Calculated properties

## Ga4SnSb2Te (I-42m), light: sun, lifetime: 1, gap: HSE06, bands: semilocal, shift: 0.08
AMSET (on r2SCAN's bands) results
remark: with an input set by hand
μ<sub>e</sub> in the photovoltaic cell: 50054.7 cm²/(V s)
hole drift mobility in the PV cell: 448.2 cm²/(V s)

## BaCu<sub>2</sub>Te<sub>2</sub> (Pnma)
AMSET (on r2SCAN's bands) results
μ<sub>e</sub> in the photovoltaic cell: 46.2 cm²/(V s)
hole drift mobility in the PV cell: 63.7 cm²/(V s)

## SbAsSe3 (Pnma), light: sun, lifetime: 1, gap: HSE06, bands: semilocal
AMSET (on r2SCAN's bands) results
μ<sub>e</sub> in the photovoltaic cell: 85.3 cm²/(V s)
hole drift mobility in the PV cell: 8.1 cm²/(V s)

## Rb<sub>2</sub>SiS<sub>3</sub> (C2/m)
AMSET (on r2SCAN's bands) results
μ<sub>e</sub> in the photovoltaic cell: 4.7 cm²/(V s)
hole drift mobility in the PV cell: 0.6 cm²/(V s)

## Ag<sub>2</sub>CdSnTe<sub>3</sub>S (P1), light: lamp, lifetime: 1, gap: HSE06, bands: semilocal
AMSET (on r2SCAN's bands) results
μ<sub>e</sub> in the photovoltaic cell: 1185.3 cm²/(V s)
hole drift mobility in the PV cell: 75.8 cm²/(V s)

## ordered In<sub>0.2</sub>Al<sub>0.8</sub>Sb (I-4), light: sun, lifetime: 1, gap: HSE06, bands: semilocal
AMSET (on r2SCAN's bands) results
μ<sub>e</sub> in the photovoltaic cell: 488.1 cm²/(V s)
hole drift mobility in the PV cell: 364.3 cm²/(V s)

## MgGa2GeN4 (I-42m)
AMSET (on r2SCAN's bands) results
μ<sub>e</sub> in the photovoltaic cell: 1198.5 cm²/(V s)
hole drift mobility in the PV cell: 72.3 cm²/(V s)

## TiSn<sub>9</sub>O<sub>20</sub> (C2/m)
AMSET (on r2SCAN's bands) results
μ<sub>e</sub> in the photovoltaic cell: 224.7 cm²/(V s)
hole drift mobility in the PV cell: 15.6 cm²/(V s)